Calculated properties

With PET-OMat-S+D3(BJ) (machine-learned potential), we obtain for LiCaSb (P4/nmm) (+1% biaxial strain in the (001) plane) an E$_{strain}$ of 1.172 meV per atom and an average in-plane stress (σ$_{xx}$ + σ$_{yy}$)/2 (tensile > 0) of 0.766 GPa. Calculations on Cd1 Mg1 Si1 (No. 119) with SevenNet-0 (machine-learned potential) yield an elastic modulus C$_{11}$ of 74.84 GPa, an elastic modulus C$_{12}$ of 21.05 GPa, an elastic modulus C$_{13}$ of 43.52 GPa, an elastic modulus C$_{33}$ of 91.74 GPa and an elastic modulus C$_{44}$ of -53.47 GPa. With GGA-PBE, we obtain for Pt1 Si1 Ti1 (No. 216) a K$_{0}$ of 174 GPa. Calculations on HfTaN2 (P-3m1) with GGA-PBEsol yield an a-axis lattice constant of 2.980 angstrom, a length of lattice vector c of 5.801 angstrom, a ρ of 14.42 g cm⁻³ and an average nearest-neighbour interatomic distance of 2.237 angstrom. Calculations on Al1 Ga1 In1 P3 (No. 8) (under uniaxial strain of -3% in the [010] direction) with GFN1-xTB (tight binding) yield an average volume per atom of 22.8 Å3/atom. With GGA-PBEsol, we obtain for O4 Ru1 W1 (No. 113) ((001) biaxial strain, ε = +3%) an average volume per atom of 11.0 Å3/atom. Calculations on Cd5SeTe4 (I4/mmm) (at 4 GPa) with CHGNet 0.3.0 (machine-learned potential) yield an average volume per atom of 26.4 Å3/atom. With PET-OMAD-S (machine-learned potential), we obtain for Mo1 Re1 (No. 166) an energy per atom referenced to the Cmm2 structure of 101.2 meV per atom.